DFT results

LAK on r²SCAN geometries gives a Ga atom (bonded to 4 O; 3.24 Å from the defect) at interstitial H (charge +1; as a hydroxyl; nearest metals Ga at 2.4 Å, Zn at 2.5 Å, In at 2.9 Å, Zn at 2.9 Å and Zn at 3.0 Å) in low-density a-InGaZnO4 model with ρ = 5.24 g·cm⁻³ (remark: such values missed their lab check; a learned potential made the glass; includes a lasting rearrangement of the glass) a nuclear quadrupole coupling constant C_Q of ⁷¹Ga of 13.2 MHz.
r²SCAN+rVV10//rev-vdW-DF2 gives *CH2C(CH)CH2 → *CH2CCH2 + *CH on the Si-terminated (112) facet of tetragonal-phase WSi2 (remark: the same calculation in rev-vdW-DF2 missed its lab check; the barrier may be too low, as DFT didn't follow the whole path) an intrinsic activation energy of the surface step, from the adsorbed reactant of 1.49 eV.
r²SCAN+rVV10//rev-vdW-DF2 predicts that the reaction Ti(cyclo[CCHCHCHCHCH])* → Ti* + cyclo[CCHCHCHCHCH]* on Si-terminated C49-TiSi2(021) (axes a < c < b) (remark: the same calculation in rev-vdW-DF2 missed its lab check) has an intrinsic activation energy of the surface step, from the adsorbed reactant of 2.14 eV.
HSE06 gives wurtzite AlN with In on 33.3% of the cation sites (stress-free, one quasi-random Al32In16N48 cell) (remark: not checked against measurements) a lattice parameter a of 3.242 Å and a c of 5.221 Å.
r²SCAN+rVV10 gives wz-AlN containing compensating V_cation (2.08% of cation sites) and V_N (2.08% of N sites) (supercell of Al47N47, σ_ij = 0 for all components) a density (ρ) of 3.186 g/cc, an effective polar phonon frequency perpendicular to c of 668 cm^-1 and a c-axis effective polar phonon wavenumber of 559 cm^-1.
HSE06 on r²SCAN geometries gives an O atom (neighbours Ga at 1.84 Å (which has 3 O), Zn at 1.91 Å (4 O), Zn at 1.92 Å (4 O); 3.19 Å from the defect) at an O vacancy (charge +1; the missing O was bonded to 1 In and 2 Ga; nearest metals Ga at 1.7 Å, In at 2.7 Å, Ga at 2.9 Å, Ga at 3.0 Å and Zn at 3.1 Å) in a-In–Ga–Zn–O with cation ratio In:Ga:Zn = 1:2:1 (remark: a learned potential made the glass; this form is never the stable one in HSE06) an atomic s spin population ρ_s in the PAW sphere of 0.005 electrons and a p component of the local spin magnetization in the PAW sphere of 0.048 electrons.
r²SCAN+rVV10 predicts that one Xe atom in amorphous SiO2 with one OH group to six Si (modelled as Si36O75H6) (at one cell's lowest site, centred 3.49 Å from the nearest atom of the undisturbed glass, closest contact Xe to O 3.56 Å) (remark: not checked against measurements; the glass is a bond-switching model) has an insertion energy (from the gas phase, negative when bound) of -0.41 eV and a change in zero-point energy on dissolution of 0.01 eV.
binary-encounter-Bethe (BEB) theory on Hartree-Fock orbitals with an ωB97M-V threshold predicts that gaseous BMe2(StBu) (name: (tert-butanethiolato)dimethylborane) (remark: not checked against measurements) has a total EI cross section (70 eV) of 21.7 Å², a total EI cross section (100 eV) of 20.9 Å², a total EI cross section (200 eV) of 16.4 Å², a total EI cross section (500 eV) of 9.47 Å² and a total EI cross section (1000 eV) of 5.71 Å².
HSE06 predicts that a single Cl-for-O substitution in an amorphous oxide with cation composition In:Ga:Zn = 1:1:4 (on a threefold-coordinated O site with Zn (1.91, 1.92 Å) and In (2.08 Å) neighbors in the pristine host) (remark: a learned potential made the glass; not checked against measurements; one site in one model; includes a lasting rearrangement of the glass) has a (+1/-1) transition level below the conduction band of -0.62 eV.
r²SCAN on HSE06 geometries predicts that O on As's site in zinc-blende GaAs (F-43m) (charge 0, spin 1/2, about C3v symmetry) (remark: this charge is never the stable one) has a N↑ − N↓ summed over all As atoms of 0.32 electrons, a N↑ − N↓ summed over all Ga atoms of 0.59 electrons and a N↑ − N↓ summed over all O atoms of 0.09 electrons.
optB88-vdW//rev-vdW-DF2 predicts that the reaction Mo(CO)4* → Mo(CO)3* + CO* on Mo(111) (remark: the same calculation in rev-vdW-DF2 missed its lab check) has an intrinsic activation energy of the surface step, from the adsorbed reactant of 0.05 eV.
r²SCAN+rVV10 gives the band of the Si-H stretch of SiH bonded to three Si (one mode per cell) at the reacting site before the step SiH2Cl* → SiH* + HCl(g) (at two bonded surface atoms (Ge-SiH2Cl and Ge-H)) on otherwise H-covered Si(110) (1.3 nm² cell) a bond length averaged over the stretching bonds of 1.497 Å and a Cartesian force constant of the bonded pair projected onto the bond axis of 15.5 eV/Å².
PW6B95-D3(BJ)//ωB97X-D3(BJ) predicts that the gas-phase ligand exchange Pt(CH3)2(cod) + AlH3 → PtH(CH3)(cod) + AlH2(CH3) (cod: 1,5-cyclooctadiene) (remark: not checked against measurements) has a ΔH of reaction at 298 K of -39.9 kJ mol⁻¹.
transition-state theory on rev-vdW-DF2//r²SCAN+rVV10 gives the reaction N-H* + AlMe2(OiPr) → N-AlMe(OiPr)* + CH4 (first ligand exchange) on SiO2(101) (α-cristobalite, 4.9 NH2/nm²) (periodic surface cell, 1.63 nm²) (remark: r2SCAN+rVV10 missed its lab check on barriers; the surface is metastable, as it has a lower form) a log10 k_ads→TS (k in s⁻¹) at 100 °C of -4.6, a log10 k_ads→TS (k in s⁻¹) at 200 °C of -1.1, a log10 k_ads→TS (k in s⁻¹) at 300 °C of 1.2 and a log10 k_ads→TS (k in s⁻¹) at 400 °C of 2.8.
optB88-vdW//r²SCAN+rVV10 gives the reaction MoF6 → MoF6* (between the inhibitors) at a full inhibitor layer of aniline (bound by aniline → C6H6N* + ½ H2; 4.5 per nm²), less one molecule per cell, on TiN(100) (clean surface) (simulation cell cross-section 1.78 nm²) (remark: not checked against measurements) a reaction energy with the products still adsorbed, referenced to the separated reactants of -3.97 eV.
r2SCAN gives the coincidence interface of tetragonal MoSi2(110) with N-terminated TiN(111) (matched at 4:9 surface cells, rotated by 0.1°, TiN strained by 0.9% and 0.6%) (remark: this method missed its lab check; an idealized interface; a lower structure may exist) a work of adhesion, W_ad of 2.27 J/m^2 and a work of separation with each face keeping its interfacial atoms of 3.15 J/m^2.